First-principles data

When AgHg<sub>2</sub>InSe<sub>2</sub>S<sub>2</sub> (space group P1, triclinic) is calculated with TM (remark: doubtful: it includes the strain energy of another functional's geometry), the formation enthalpy is -0.23 eV atom⁻¹.